DFT results

Within r2SCAN, B migration by the interstitial mechanism in Ge [Fd-3m] (diamond-cubic, charge +1) is found to have a migration barrier (in all three dimensions) of 0.54 eV.
Within r2SCAN with HSE06 band edges, a H interstitial defect (H<sub>i</sub>) in LiSr<sub>2</sub>(CN<sub>2</sub>)Br<sub>3</sub> [Fd-3m, No. 227] (optimal growth conditions for forming the defect) is found to have a formation energy with Fermi level in mid gap of 1.60 eV.